At the rev-vdW-DF2 level, substitutional Rh on one Si site 6.1 Å below the Si-terminated CoSi₂(111) surface (remark: this method missed its lab check on pure metals; the thin clean slab is slightly more stable with its upper planes slid) shows a Rh_Si defect formation energy with chemical potentials from solid Rh and solid Si of 0.27 eV.
At the r2SCAN+rVV10 on rescaled rev-vdW-DF2 geometries level, Ge in place of one Si atom 2.7 Å below the Si-terminated hexagonal MoSi2(10-11) surface (remark: the same calculation in rev-vdW-DF2 missed its lab check on pure metals) shows a Ge_Si defect formation energy with chemical potentials from solid Ge and solid Si of 0.64 eV and an impurity segregation energy, E(this site) − E(same site type 4.5 Å deep) of -0.02 eV.
According to r2SCAN+rVV10 on rescaled rev-vdW-DF2 geometries, substitutional F on one Si site 4.2 Å below the Si-terminated TaSi₂(101̄2) surface (remark: the same calculation in rev-vdW-DF2 missed its lab check on pure metals) has a substitutional formation energy E_f (μ_F from gaseous HF minus 1/2 H₂, μ_Si from bulk solid Si) of 3.02 eV.
At the r2SCAN+rVV10 on rescaled rev-vdW-DF2 geometries level, B substituting for one Ir atom at a depth of 1.8 Å in Ir(100) (B displaced from the lattice site after relaxation) (remark: the same calculation in rev-vdW-DF2 missed its lab check on pure metals; the real surface reconstructs, unlike this one) shows an E_form(B_Ir) with respect to BH₃(g) − 3/2 H₂(g) and solid Ir of -1.16 eV and an impurity segregation energy, E(this site) − E(same site type 3.8 Å deep) of -1.81 eV.
According to rev-vdW-DF2, As-substituted Rh(111) (one host atom replaced in the top layer) (remark: this method missed its lab check on pure metals) has an E_form(As_Rh) with respect to AsH₃(g) − 3/2 H₂(g) and solid Rh of -2.24 eV and an impurity segregation energy, E(this site) − E(same site type 4.3 Å deep) of -1.46 eV.
At the rev-vdW-DF2 level, substitutional P at a lattice site 1.7 Å below the ferromagnetic Ni(100) surface (remark: this method missed its lab check on pure metals) shows a formation energy of substitutional P on the Ni site relative to PH₃(g) − 3/2 H₂(g) and ferromagnetic Ni(s) of -1.28 eV and an impurity segregation energy, E(this site) − E(same site type 5.2 Å deep) of 0.03 eV.
According to r2SCAN+rVV10 on rescaled rev-vdW-DF2 geometries, W in place of one Si atom 0.6 Å below the Co/Si-terminated CoSi(100) surface (remark: the same calculation in rev-vdW-DF2 missed its lab check on pure metals; the slab may have a lower magnetic state; the clean slab may be magnetic) has a W_Si defect formation energy with chemical potentials from solid W and solid Si of 1.93 eV.
At the BEEF-vdW on rescaled rev-vdW-DF2 geometries level, Cu substituting for one Nb atom at a depth of 4.6 Å in Nb(110) (remark: the same calculation in rev-vdW-DF2 missed its lab check on pure metals) shows a Cu_Nb defect formation energy with chemical potentials from solid Cu and solid Nb of 0.43 eV.